[DFT (LDA)] Ca₃SnO₅ (I4/mcm): electron effective mass m* = 0.39 m_e
[DFT-PBEsol] Cu₃Co₄Ru (Cm): average distance from the Cu site to its 12 nearest neighbors = 2.516 Å
[PBEsol+SOC] TiCo (Pm-3m), uniaxial [111] strain of -3.6% (remark: doubtful): net magnetic moment μ = 0.32 μB/atom
[AM05] BaYLiS₃ (P2₁/m) (remark: doubtful): harmonic average of the effective mass of holes over crystal directions = 1.044 m_e
[DFT-HSE06] L12 FePd3 (Pm-3m), spins ferromagnetic: calculated band gap Eg = 0.00 eV; vs measured: FePd3 (Pm-3m): band gap 0 eV (a metal, no gap)
[DFT-PBEsol] Ag₄Sn (C2/m): calculated band gap Eg = 0.00 eV
[RS-DDH] Rb2TlBr3 (Immm): calculated band gap Eg = 5.63 eV
[DFT-PBEsol] TaNb₂Ni₂Al₇ (Cm), (100) in-plane biaxial strain of -1%: atomic volume = 14.7 Å³/atom
[DFT-r2SCAN] ScAl₆GaP₈ (P3m1): mass density = 2.578 g/cm³, ⟨dNN⟩ = 2.382 Å, unit-cell edge length a = 3.886 Å, unit-cell parameter c = 25.83 Å, average distance from the P site to its 4 nearest neighbors = 2.395 Å
[MEAM (force field)] MnNi3 (P63/mmc): compression modulus = 176 GPa
[PET-OMAD-S (machine-learned potential)] Au (Fm-3m), +1.5% biaxial strain in the (111) plane, other dimensions held: energy difference ΔE with respect to the unstrained lattice = 7.650 meV atom⁻¹, ⟨σ∥⟩ (tension positive) = 4.608 GPa
[DFT (LDA)] Sc₄AsTeSeS (P2/m): electronic density of states near the Fermi level (within about 0.4 eV) = 0.448 states/eV per atom